Calculated properties

When CaAl2O4 (P21/c) is measured, the density is 2.981 g/cm³ (298 K). Calculations on CF-type monocalcium aluminate with DFT (r2SCAN) yield a density ρ of 3.99 g/cm³, an energy relative to competing phases of 32 meV atom⁻¹ and a cohesive energy of the solid of 6.24 eV per atom. Calculations on Sc4FeAl3 [Im-3m, no. 229] with DFT (r2SCAN) yield a density ρ of 3.52 g/cm³, an energy relative to competing phases of 49 meV atom⁻¹, a cohesive energy of the solid of 4.30 eV per atom and a density of states at the Fermi level of 0.47 per eV per atom. With r²SCAN+rVV10, we obtain for BaCu2Te2 [Pnma, no. 62] a density ρ of 6.81 g/cm³, an energy relative to competing phases of 16 meV atom⁻¹ and a cohesive energy of the solid of 3.97 eV per atom. Calculations on Y2In [P6_3/mmc, no. 194] with revTPSS yield a density ρ of 5.85 g/cm³ and a density of states at the Fermi level of 1.55 per eV per atom. Calculations on Sc4HfN4 [R-3m, no. 166] with DFT (r2SCAN) yield a density ρ of 5.91 g/cm³, an energy relative to competing phases of 47 meV atom⁻¹, a cohesive energy of the solid of 6.53 eV per atom and a density of states at the Fermi level of 0.36 per eV per atom. Calculations on B2S2O9 [C2, no. 5] with r²SCAN+rVV10 yield a density ρ of 2.81 g/cm³, an energy relative to competing phases of -56 meV atom⁻¹ and a cohesive energy of the solid of 5.20 eV per atom. Calculations on Ba3Ir(CN)3 [P6_3/m, no. 176] with DFT (r2SCAN) yield a density ρ of 5.26 g/cm³, an energy relative to competing phases of -127 meV atom⁻¹ and a cohesive energy of the solid of 5.83 eV per atom. Calculations on Cu3TiTe4 [P-43m, no. 215] with DFT-PBEsol yield a density ρ of 6.36 g/cm³, an energy relative to competing phases of 25 meV atom⁻¹ and a density of states at the Fermi level of 0.81 per eV per atom.